DFT-r2SCAN gives CoPt2Ti (I4/mmm, No. 139) a minimum Co–Pt interatomic distance of 2.71 Å and a minimum Ti–Pt interatomic distance of 2.71 Å.
r2SCAN+rVV10 predicts that AsHSi (Pm, No. 6) has a minimum Si–H interatomic distance of 1.49 Å and a minimum Si–As interatomic distance of 2.37 Å.